First-principles data

Compound & System & Functional & Remark & E_seg at the most stable site, relative to a bulk TiN interstitial site (negative = bound) [eV] \\
\hline
interstitial Cu at the Σ3 (112)[1-10] symmetric tilt grain boundary in rock-salt TiN & Γ = 1/0.88 atoms/nm² & r2SCAN & not checked against measurements & -5.89 \\